First-principles data

| Formula | System | Method | Remark | Result |
|---|---|---|---|---|
| amorphous Ga-Zn-O with Ga:Zn = 1:5 | Zn atom (bonded to 4 O; to 5 O without the defect; 3.01 Å from the defect) at an O vacancy (charge 0; the missing O was bonded to 4 Zn; nearest metals Zn at 1.5 Å, Zn at 1.7 Å, Zn at 2.4 Å, Zn at 2.9 Å and Zn at 3.0 Å) | LAK on r2SCAN geometries | such values missed their lab check; a learned potential made the glass; includes a lasting rearrangement of the glass | C_Q (e²qQ/h) of ⁶⁷Zn -10.7 MHz |
| amorphous Ga-Zn-O with Ga:Zn = 1:2 | Zn atom (bonded to 4 O; 3.76 Å from the defect) at an O vacancy with one H 2.6 Å away (charge -1; as H on metal; the missing O was bonded to 4 Zn; the metals nearest to the vacant site are Zn at 1.5 Å, Zn at 1.6 Å, Zn at 1.8 Å, Zn at 2.1 Å and Zn at 3.5 Å) | HSE06 on r2SCAN geometries | such values missed their lab check; a learned potential made the glass; metals trap two of the electrons, and in HSE06 such forms are almost never as stable as charge +1 | C_Q (e²qQ/h) of ⁶⁷Zn 16.8 MHz |
| amorphous indium gallium zinc oxide with an atomic ratio of In:Ga:Zn = 4:1:1 | Zn atom (bonded to 4 O; 3.93 Å from the defect) at interstitial H (charge +1; as a hydroxyl; nearest metals In at 2.5 Å, In at 2.5 Å, In at 2.8 Å, In at 3.0 Å and In at 3.3 Å) | r2SCAN | such values missed their lab check; a learned potential made the glass | C_Q (e²qQ/h) of ⁶⁷Zn 24.4 MHz; quadrupolar asymmetry parameter ηQ 0.76 |
| amorphous In-Ga-Zn oxide (In:Ga:Zn = 3:1:2) | Zn atom (bonded to 4 O; 3.14 Å from the defect) at interstitial H (charge +1; as a hydroxyl; nearest metals Zn at 2.3 Å, Zn at 2.5 Å, Zn at 2.8 Å, Ga at 3.1 Å and Zn at 3.1 Å) | LAK on r2SCAN geometries | such values missed their lab check; a learned potential made the glass | C_Q (e²qQ/h) of ⁶⁷Zn -20.4 MHz |
| amorphous indium gallium zinc oxide with an atomic ratio of In:Ga:Zn = 2:1:3 | Zn atom (bonded to 3 O and 1 H; to 4 O without the defect; 1.80 Å from the defect) at an O vacancy holding one H (charge -1; as H on metal; the missing O was bonded to 2 In and 2 Zn; nearest metals Zn at 1.8 Å, Zn at 1.9 Å, In at 2.4 Å, In at 3.1 Å and Zn at 3.5 Å) | r2SCAN | such values missed their lab check; a learned potential made the glass; the structure isn't a minimum in HSE06; it may ionize in a larger cell; metals trap two of the electrons, and in HSE06 such forms are almost never as stable as charge +1 | C_Q (e²qQ/h) of ⁶⁷Zn 21.1 MHz; quadrupolar asymmetry parameter ηQ 0.16 |
| a-InGaZnO4 obtained at a quenching rate of 3 K ps⁻¹ | Zn atom (bonded to 4 O; 3.87 Å from the defect) at interstitial H (charge -1; as a hydroxyl; nearest metals Ga at 2.4 Å, Zn at 2.4 Å, In at 2.5 Å, In at 2.8 Å and Ga at 3.3 Å) | r2SCAN | such values missed their lab check; a learned potential made the glass; it may ionize in a larger cell; metals trap two of the electrons, and in HSE06 such forms are almost never as stable as charge +1; includes a lasting rearrangement of the glass; the sign means little, as η is near 1 | C_Q (e²qQ/h) of ⁶⁷Zn 23.9 MHz; quadrupolar asymmetry parameter ηQ 0.90 |
| amorphous In-Zn-O with In:Zn = 2:1 | Zn atom (bonded to 5 O; 3.78 Å from the defect) at interstitial H (charge +1; as a hydroxyl; nearest metals Zn at 2.3 Å, Zn at 2.4 Å, In at 2.7 Å, Zn at 2.9 Å and In at 2.9 Å) | HSE06 on r2SCAN geometries | such values missed their lab check; a learned potential made the glass | C_Q (e²qQ/h) of ⁶⁷Zn -19.0 MHz |
| amorphous In-Zn-O with In:Zn = 1:5 | Zn atom (bonded to 4 O; 2.49 Å from the defect) at interstitial H (charge -1; as a hydroxyl; nearest metals Zn at 2.5 Å, Zn at 2.5 Å, Zn at 2.6 Å, Zn at 2.7 Å and In at 2.9 Å) | HSE06 on r2SCAN geometries | such values missed their lab check; a learned potential made the glass; it may ionize in a larger cell; metals trap two of the electrons, and in HSE06 such forms are almost never as stable as charge +1; includes a lasting rearrangement of the glass | C_Q (e²qQ/h) of ⁶⁷Zn -21.7 MHz |
| amorphous In-Ga-Zn oxide (In:Ga:Zn = 1:2:1) | Zn atom (bonded to 4 O; 3.84 Å from the defect) at an O vacancy holding one H (charge +1; as H on metal; the missing O was bonded to 1 In and 2 Ga; nearest metals Ga at 1.6 Å, Ga at 2.8 Å, In at 2.8 Å, In at 2.9 Å and Zn at 3.2 Å) | r2SCAN | such values missed their lab check; a learned potential made the glass; the sign means little, as η is near 1 | C_Q (e²qQ/h) of ⁶⁷Zn -14.6 MHz; quadrupolar asymmetry parameter ηQ 0.90 |
| amorphous In-Ga-Zn oxide (In:Ga:Zn = 2:1:1) | Zn atom (neighbours O at 1.90, 1.97 and 2.02 Å; H at 1.64 Å; nearest metal Zn at 2.72 Å; 1.64 Å from the defect) at an O vacancy with one H 2.3 Å away (charge -1; as H on metal; the missing O was bonded to 1 In, 1 Ga and 1 Zn; the metals nearest to the vacant site are Ga at 1.6 Å, In at 1.8 Å, Zn at 2.6 Å, Zn at 2.9 Å and Ga at 3.4 Å) | LAK on r2SCAN geometries | such values missed their lab check; a learned potential made the glass; metals trap two of the electrons, and in HSE06 such forms are almost never as stable as charge +1; the sign means little, as η is near 1 | C_Q (e²qQ/h) of ⁶⁷Zn -19.2 MHz; quadrupolar asymmetry parameter ηQ 0.91 |
| amorphous In-Zn-O with In:Zn = 1:2 | Zn atom (bonded to 4 O at 1.90 to 2.05 Å), defect-free, quenched sample 5 | LAK on r2SCAN geometries | such values missed their lab check; a learned potential made the glass | C_Q (e²qQ/h) of ⁶⁷Zn 26.8 MHz |
| amorphous indium gallium zinc oxide with an atomic ratio of In:Ga:Zn = 1:1:4 | Zn atom (bonded to 4 O at 1.86 to 2.12 Å), defect-free, quenched sample 6 | LAK on r2SCAN geometries | such values missed their lab check; a learned potential made the glass | C_Q (e²qQ/h) of ⁶⁷Zn -27.7 MHz |